Simulation summary

Crystal  Space group  Theory  Mean Ge-site bond distance (CN = 6) [Å]
Ge₈S₅SeTe₂  P2/m, No. 10  DFT-r2SCAN  2.806
Ge₈Cd₂SeS₅Te₄  Cm, No. 8  DFT-PBEsol  2.847